DFT results

We ran TASK on an O vacancy with added NH near the interface of SiO2 on Si0.5Ge0.5(001) strained to Si (0.3 Å into the Si0.5Ge0.5 from interface 1) (remark: one site in one model; a metastable level in HSE06; the passivant doesn't stay bonded at the defect; its rebonding leaves an atom further out short of a bond; the same calculation in HSE06 missed its lab check) and found that its -1/-2 trap level above the Si0.5Ge0.5 valence band edge is 0.45 eV.
When an interstitial O atom close to the interface of HfO2/SiO2 with Si0.5Ge0.5(001) pseudomorphically strained to Si (0.8 Å into the amorphous SiO2 from interface 1, the upper (001) face of Si0.5Ge0.5 against SiO2, bonded to 2 Si at charge 0, bonded to 2 Si at charge -2) is calculated with TASK (remark: one site in one model; its rebonding leaves an atom further out short of a bond; not converged with the cell's size; the same calculation in HSE06 missed its lab check), the 0/-1 trap level above the Si0.5Ge0.5 valence band edge is 0.46 eV.